DFT results

the (11-20) Ga2Gd surface (P6/mmm) (4.2 Å film) was studied in HSE12s, where its calculated band gap equals 0.00 eV.
Within HSE, the (0001) Ag3In3Mg surface (R-3) (11.1 Å film) (remark: doubtful: it includes the strain energy of another functional's geometry) is found to have a surface energy of 0.90 J/m².
Within r²SCAN, a neutral Li vacancy in Cl6IrLiNa2 (R3) (40-atom cell) is found to have a net spin moment of the cell of 1 μB and a largest spin moment on one atom of 0.187 μB.
Within MACE-MPA-0+D3(BJ) (machine-learned potential), a neutral Sn-on-Ti antisite defect in Ba2O6SnTi (Fm-3m) (40-atom cell, from the pure elements) is found to have a formation energy of 4.57 eV.
A (010)-oriented surface of lutetium(III) telluride (Lu2Te3) (Fddd) (11.9 Å film) was studied in WC, where its ionization potential equals 4.93 eV.
Within HSE, the (001) scheelite rubidium perrhenate surface (16.2 Å film) is found to have a surface energy of 0.13 J/m².
Within r²SCAN, Hf4NbMoC2N4 (P1) is found to have a volume of 11.4 Å³ per atom.
A neutral F interstitial in BaUO4 (Pbcm) (24-atom cell) was studied in DD-RSH-CAM (remark: doubtful), where its calculated widest gap near the Fermi level equals 3.963 eV.
Within HSE, a neutral C interstitial in Mo5Cr3N8 (Pmm2) (32-atom cell, from the pure elements) (remark: doubtful: it includes the strain energy of another functional's geometry) is found to have a formation energy of 2.63 eV.
A neutral U vacancy in Sn3U (P4/mmm) (32-atom cell, U-rich) was studied in PET-OMat-S (machine-learned potential), where its formation energy equals 0.94 eV.
the (110) ordered Cd0.5Hg0.5S surface (I-42d) (4.1 Å film) was studied in optB88-vdW, where its calculated smallest direct gap equals 1.685 eV.
Within HSE, the (001) Cu5Pt2 surface (C2/c) (6.8 Å film) is found to have a density of states within about 0.2 eV of the Fermi level of 0.247 states/eV per atom.